Simulation summary

ωB97M-V//r2SCAN+rVV10 gives the reaction Ni(OCH3)* + CH3OH(g) → Ni(OCH3)2* + H* (on O) at a top Ni atom (originally bonded to 5 O) on clean NiO(100) (surface unit cell of 1.38 nm²) (remark: not checked against measurements; another spin state is close in energy) a reaction energy of the ligand's uptake of -1.11 eV.